First-principles data

Calculations on Mg2ZnO3 (P-3m1) (+3% uniaxial strain along [0001], other dimensions held) with mBJ yield a mean electron effective mass of 0.40 m_e.
Calculations on LaSi2NbO8 (I-4m2, no. 119) with TASK (remark: doubtful) yield a mean electron effective mass of 6.07 m_e.
With PBEsol, we obtain for GaB4P5 (Cm, no. 8) a mean electron effective mass of 0.30 m_e.
With GLLB-SC, we obtain for SnGeSi10 (Cm, no. 8) (-3% equibiaxial strain in (100)) (remark: doubtful) a mean electron effective mass of 0.33 m_e.
Calculations on Bi2Sb2Se3Te3 (R3m, no. 160) with PBE+D3 (remark: doubtful: the gap is so narrow that the bands may be inverted) yield a mean electron effective mass of 0.17 m_e.
Calculations on lithium aluminum disulfide (R3m, no. 160) (lattice fixed to that of LiAlSe2) with PBE+D3(BJ) yield a mean electron effective mass of 0.27 m_e.
With GLLB-SC, we obtain for BaSrHf2O6 (P4/mmm, no. 123) (+1% equibiaxial strain in (100)) a mean electron effective mass of 0.56 m_e.
Calculations on LuScO3 (P3m1) with WC yield a mean electron effective mass of 0.98 m_e.